Computed values

Crystal & System & Theory & Remark & Result \\
\hline
the reaction O2* → 2 O* on Ru(0001) precovered with 2.0 tmm per nm² & 1.02 nm² cell, tmm: trimethylenemethane & optB88-vdW//rev-vdW-DF2 & not checked against measurements; an adsorbed state may be short-lived; it may split as it lands & energy change of the surface reaction, each species adsorbed on its own -3.53 eV \\
the reaction CH3C(CH2)NCCH3* → CH3CNC(CH2)CH2* + H* on Al-terminated θ-CuAl2(001) & - & rev-vdW-DF2 & not checked against measurements & energy change of the surface reaction, each species adsorbed on its own 0.21 eV \\
amorphous HfO₂ with 6.7 OH/nm² & reaction [CH3S]* + Hf(NMe2)4 → NMe2* + [CH3S]Hf(NMe2)3 (Hf(NMe2)4 = tetrakis(dimethylamido)hafnium) at a full inhibitor layer of methanethiol (bound by MeSH + OH* → CH3S* + H2O; 3.3 per nm²), less one molecule per cell,, supercell area of 1.19 nm² & ωB97M-V//r2SCAN+rVV10 & not checked against measurements; in the adsorbed product the ligand only bridges to the surface; one patch of a glass that a learned potential made & reaction energy from the separated reactants to the adsorbed products -1.23 eV \\
Al(CH₂CHCH₂)(CH₃)(ads) → Al(CH₃)(ads) + CH₂CHCH₂(ads) on mixed-terminated (Al/Ni) NiAl(110) & - & rev-vdW-DF2 & this method puts whole depositions too far uphill & energy change of the surface reaction, each species adsorbed on its own 0.00 eV \\
amorphous SiO₂ with 4.1 OH/nm² & reaction O-H* + HfCl4 → O-HfCl3* + HCl at a full inhibitor layer of butyltrihydroxysilane (bound by Si(nBu)(OH)3 + H* → SiC4H11O2* + H2O; 2.8 per nm²), less one molecule per cell,, supercell area of 1.45 nm² & optB88-vdW//r2SCAN+rVV10 & not checked against measurements; one patch of a glass that a learned potential made; the slab has a lower form & reaction energy from the separated reactants to the adsorbed products -1.54 eV; overall reaction energy, separated reactants to separated products -1.12 eV \\
bare (111) surface of Cu₂O & etch step HCl(g) → Cl (on 1 Cu) + H (on 1 O) (HCl splitting its H-Cl bond, starting over Cu and O), in-plane cell area of 1.24 nm² & RPBE//r2SCAN+rVV10 & not checked against measurements; the surface is metastable, as it has a lower form & product energy relative to the separated reactants -1.11 eV \\
fragmentation of Rh(211)-bound BHOC(CF₃)(CHC(CF₃)(O)) into BH and hexafluoroacetylacetonate (hfac) adsorbates & hfac: hexafluoroacetylacetonate & optB88-vdW//rev-vdW-DF2 & not checked against measurements & energy change of the surface reaction, each species adsorbed on its own 0.13 eV \\
CH₂CH(CH₂)O* → CH₂CH(CH)O* + H* on Mo(111) & - & optB88-vdW//rev-vdW-DF2 & not checked against measurements & energy change of the surface reaction, each species adsorbed on its own -0.10 eV \\
CH(ads) → C(ads) + H(ads) on Al₃Sc(111) with Al/Sc termination & - & r2SCAN+rVV10//rev-vdW-DF2 & not checked against measurements; an adsorbed atom has sunk below the surface & energy change of the surface reaction, each species adsorbed on its own -0.31 eV \\
amorphous Si3N4 with 4.3 NH2 and 4.3 NH per nm² & reaction NH2* + OctSH → C8H17S* + NH3 (OctSH = 1-octanethiol), 2.33 nm² cell & ωB97M-V//r2SCAN+rVV10 & not checked against measurements; its edge-sharing tetrahedra may be unusually reactive; one patch of a glass that a learned potential made; the slab has a lower form & reaction energy from the separated reactants to the adsorbed products -1.02 eV; overall reaction energy, separated reactants to separated products -0.49 eV; by-product desorption energy 0.53 eV \\
RhSi(011) surface process RhF₆* + H* → RhF₅* + HF* (terminating layer Si, MnP-type crystal, axis order b < a < c) & - & optB88-vdW//rev-vdW-DF2 & this method puts whole depositions too far uphill & energy change of the surface reaction, each species adsorbed on its own -1.07 eV \\
amorphous MoO₃ with 4.1 OH/nm² (model of the native oxide on Mo) & reaction O-H* + HfCl4 → O-HfCl3* + HCl at a full inhibitor layer of acetic acid (bound by AcOH + OH* → C2H3O2* + H2O; 4.1 per nm²), less one molecule per cell,, supercell area of 1.46 nm² & r2SCAN+rVV10 & not checked against measurements; a structure isn't fully relaxed; one patch of a glass that a learned potential made; the reference layer relaxed to a lower form & overall reaction energy, separated reactants to separated products -0.74 eV \\